Calculated properties

crystal & symmetry & case & method & remark & result & measured \\
\hline
Ru₃Sb & No. 221 & - & SevenNet-l3i5 (machine-learned potential) & - & average volume per atom 15 Å³/atom & - \\
Na₃Cu₅O₄ & No. 8 & - & MACE-MPA-0 (machine-learned potential) & - & shear modulus (VRH average) 12.31 GPa; VRH Young's modulus 34.51 GPa; isotropic Poisson ratio (VRH) 0.402; longitudinal wave speed cL in a polycrystal 4.159 km/s; aggregate shear-wave velocity VS 1.685 km/s; Debye temperature ΘD from the average sound velocity 233.6 K & - \\
SrMg2 & Cmcm & - & PET-OMAD-S (machine-learned potential) & - & energy difference ΔE with respect to the P63/mmc phase 75.70 meV atom⁻¹ & - \\
chalcopyrite ZnSnAs2 & I-42d & - & DFT-PBEsol & doubtful: it includes the strain energy of another functional's geometry & formation energy -0.1 eV atom⁻¹ & formation enthalpy = -58.6 kJ/mol \\
Hf2Sn2SeS7 & P1 & +1.5% biaxial strain in the (001) plane & GLLB-SC & - & electron band mass 0.70 m_e & - \\
InAlSb₂ & No. 115 & - & DFT-PBEsol & without LO-TO splitting & highest Γ-point phonon frequency 309 1/cm & - \\
titanium monocarbide (TiC) & No. 186 & - & DFT-r2SCAN & - & theoretical lowest direct band-gap energy E_dir 0.705 eV & - \\
kotoite-type Mg₃B₂O₆ & - & (010)-plane biaxial strain: +0.75% & DFT-PBEsol & - & E_strained − E_unstrained 0.839 meV atom⁻¹; mean in-plane stress (negative in compression) 2.329 GPa & - \\